We ran vdW-DF2 on O* on clean TiN(100) (θ = 0.86 nm⁻²) (remark: a bond of the surface opens) and found that its shortest bond from adsorbate O to surface Ti is 1.67 Å.